DFT results

| Crystal | Case | Functional | Remark | Result |
|---|---|---|---|---|
| (101) twin boundary of C54 TiSi₂ with an interstitial N atom | most stable site, one solute atom per 0.80 nm², with a the shortest axis and c the longest | r2SCAN | - | shortest N-Si distance from the solute 1.84 Å; shortest N-Ti distance from the solute 2.08 Å; Bader charge of the N solute -2.37 e; Voronoi volume of the N solute 8.3 Å³ |
| interstitial N at the coincidence interface of C54 TiSi2(001) with Ru(0001) | most stable site, one solute atom per 0.79 nm², matched at 1:3 surface cells, rotated by 29.9°, Ru strained by 2% and 1.4%, with a the shortest axis and c the longest | r2SCAN | an idealized interface, with no sites tried inside the Ru | shortest N-Si distance from the solute 1.78 Å; shortest N-Ti distance from the solute 1.95 Å; shortest N-Ru distance from the solute 2.17 Å; Bader charge of the N solute -2.11 e; Voronoi volume of the N solute 9.2 Å³ |
| interstitial N at the coincidence interface of Pnma NiSi(010) with two sheets of graphene | most stable site, one solute atom per 1.13 nm², matched at 4:21 surface cells, rotated by 12.6°, graphene strained by 2.4% and 1% | r2SCAN+rVV10 | an idealized interface, with no sites tried inside the graphene | shortest N-Si distance from the solute 1.73 Å; shortest N-Ni distance from the solute 1.99 Å; Bader charge of the N solute -2.00 e; Hirshfeld magnetic moment of the N solute 0.00 μB; Voronoi volume of the N solute 13.2 Å³ |
| interstitial N at the coincidence interface of Si-terminated CoSi2(111) with N-terminated WC-type TaN(0001) | energetically preferred site, 0.86 nm² of interface per solute atom, 7:12 surface cells matched at 10.9°, mismatch strain of -2.2% and -2.2% taken up by TaN | r2SCAN | an idealized interface, with no sites tried inside the TaN; a lower structure may exist; the clean interface may be only metastable | shortest N-Si distance from the solute 1.79 Å; shortest N-Co distance from the solute 1.93 Å; Bader charge of the N solute -2.26 e; Voronoi volume of the N solute 9.6 Å³ |